DFT results

According to r2SCAN, tetragonal Pd19Tl5 (P4/mmm, No. 123) has a density of 12.95 g/cm³, an energy above competing phases of 12 meV/atom, a cohesive energy of 3.87 eV/atom and a states at Fermi level of 0.53 per eV per atom.
According to HSE06, orthorhombic Mg2Zn7InSbTeO16 (C2221, No. 20) has a theoretical band gap of 3.27 eV.